DFT results

An Au-on-Co substitution (next to 8 Co and 4 Fe) in FeCo₂Ni₂ [I4mm, tetragonal] (1 in 18) was studied in PBEsol, where its substitution energy E_sub equals 0.7 eV.